DFT results

Q: What does r²SCAN give for a Si dangling bond (backed by three Si) with added H near the interface of HfO2/SiO2 on Si(001) (model 2) (0.8 Å into the Si from interface 1, the upper (001) face of Si against SiO2) (remark: one site in one model; a lower structure may be missing; the same calculation in HSE06 missed its lab check)?
A: The detachment energy of hydrogen as a free atom, with the charge state staying at 0 is 3.46 eV, the H binding energy with respect to the isolated atom, Fermi energy at the valence-band edge of Si (positive if binding is favourable) is 3.46 eV, the binding energy relative to an isolated H atom with the Fermi level at Si midgap (positive = bound) is 3.46 eV and the binding energy relative to an isolated H atom with the Fermi level at the Si conduction band minimum (positive = bound) is 3.26 eV.